Computed values

MACE-MPA-0 (machine-learned potential) gives monoclinic Sc₂Al₃Ge₂ in C2/m, No. 12 (remark: without LO-TO splitting) a top zone-centre optical mode of 307 1/cm. MACE-MPA-0 (machine-learned potential) gives monoclinic Zr₂IrZn in P2₁/m, No. 11 (remark: without LO-TO splitting) a top zone-centre optical mode of 193 1/cm. PET-OMAD-S (machine-learned potential) predicts that monoclinic IrGeSe in P2₁, No. 4 (remark: without LO-TO splitting) has a top zone-centre optical mode of 320 1/cm. PET-OMat-S (machine-learned potential) predicts that hexagonal TaNbInC in P-6m2, No. 187 (remark: without LO-TO splitting) has a top zone-centre optical mode of 649 1/cm. GGA-PBEsol gives CsHgBiF6 in P312 (remark: without LO-TO splitting) a top zone-centre optical mode of 406 1/cm. EAM (force field) predicts that trigonal FeCo₆Pd in P3m1, No. 156 (remark: without LO-TO splitting) has a top zone-centre optical mode of 309 1/cm. GGA-PBEsol predicts that cubic IrGe₂ in Fm-3m, No. 225 (remark: without LO-TO splitting) has a top zone-centre optical mode of 182 1/cm. GGA-PBEsol gives Pd8Cu in I4/mmm (remark: without LO-TO splitting) a top zone-centre optical mode of 213 1/cm. GGA-PBEsol gives Co3Pt4Cu in P4/mmm (remark: without LO-TO splitting) a top zone-centre optical mode of 267 1/cm. PET-OMat-S (machine-learned potential) predicts that monoclinic Pb₆Se₅Te in C2/m, No. 12 (remark: without LO-TO splitting) has a top zone-centre optical mode of 131 1/cm. PET-OMAD-S+D3(BJ) (machine-learned potential) gives orthorhombic Al₂SSe₂ in Imm2, No. 44 (remark: without LO-TO splitting) a top zone-centre optical mode of 488 1/cm. PET-OMAD-S (machine-learned potential) gives monoclinic In₅Sn₆ in C2/m, No. 12 (remark: doubtful: it relaxed to a cell whose proportions differ from the given one's by over 8%; without LO-TO splitting) a top zone-centre optical mode of 139 1/cm.